Σ3 (111)[1$\bar{1}$0] symmetric tilt CSL boundary in CsCl-type RhAl with Rh substituted by Cl, 0.61 nm² per solute atom
functional: GGA-PBEsol
remark: not checked against measurements
segregation energy from a substitutional site in bulk RhAl (negative if bound) (most stable site): -1.78 eV